DFT results

[r2SCAN-D4//ωB97X-D3(BJ)] gas-phase dissociative electron attachment e⁻ + SiMe3(OEt) → SiMe2(OEt) + CH3⁻ (remark: not checked against measurements): thermochemical threshold energy at 0 K = 3.79 eV
[PBE0-D3(BJ)//ωB97X-D3(BJ)] gas-phase dissociative electron attachment e⁻ + AlMe2(OEt) → AlMe2 + OEt⁻ (remark: not checked against measurements): thermochemical threshold energy at 0 K = 3.22 eV
[B2GP-PLYP-D3(BJ)//ωB97X-D3(BJ)] electron-impact fragmentation of IrO2(OH)2 gas into the positive ion IrO2(OH)⁺ and the negative ion OH⁻ (remark: not checked against measurements; spin-contaminated): thermochemical threshold energy at 0 K = 10.57 eV
[r2SCAN-D4//ωB97X-D3(BJ)] dissociative attachment process e + SnH2(SiH3) → H + SnH(SiH3)⁻ in the gas phase (remark: not checked against measurements): thermochemical threshold energy at 0 K = 0.50 eV
[ωB97M-V//ωB97X-D3(BJ)] the gas-phase dissociative ionization e⁻ + BH2(OH2) → BH2⁺ + H2O + 2 e⁻ (remark: not checked against measurements; the neutral has a lower form): thermochemical threshold energy at 0 K = 8.74 eV
[CCSD(T)//ωB97X-D3(BJ)] electron-impact cracking of (CF3)2C=CH2 gas to (CF3)2CCH⁺ + H + 2e⁻, parent molecule: hexafluoroisobutene: thermochemical threshold energy at 0 K = 14.61 eV
[CCSD(T)//ωB97X-D3(BJ)] the gas-phase dissociative electron attachment e⁻ + TiCl(NH2)2 → TiCl(NH2)⁻ + NH2 (remark: not checked against measurements; spin-contaminated): thermochemical threshold energy at 0 K = 3.26 eV
[r2SCAN-D4//ωB97X-D3(BJ)] dissociative electron attachment to gas-phase C2F3 yielding F⁻ and C2F2, parent molecule: trifluorovinyl radical (remark: not checked against measurements): thermochemical threshold energy at 0 K = 0.28 eV
[r2SCAN-D4//ωB97X-D3(BJ)] electron-attachment-induced CO loss from gas-phase CoI(CO) giving CoI⁻ (remark: not checked against measurements; a ground state's spin is unsure): thermochemical threshold energy at 0 K = 0.57 eV
[r2SCAN-D4//ωB97X-D3(BJ)] gas-phase dissociative electron attachment e⁻ + 4-NCC6H4NH2 → C6H6N (SMILES Nc1cc[c]cc1) + CN⁻, parent molecule: 4-aminobenzonitrile (remark: not checked against measurements): thermochemical threshold energy at 0 K = 2.00 eV
[ωB97M-V//ωB97X-D3(BJ)] gas-phase dissociative ionization e⁻ + Zr(MeCp)Me(OMe) → Zr(MeCp)Me + OCH3⁺ (rearranged) + 2 e⁻ (remark: not checked against measurements): thermochemical threshold energy at 0 K = 12.31 eV
[B2GP-PLYP-D3(BJ)//ωB97X-D3(BJ)] gas-phase ion-pair formation e⁻ + InMe(NiPr2) → InMe⁻ + NiPr2⁺ (rearranged) + e⁻ (remark: not checked against measurements): thermochemical threshold energy at 0 K = 6.03 eV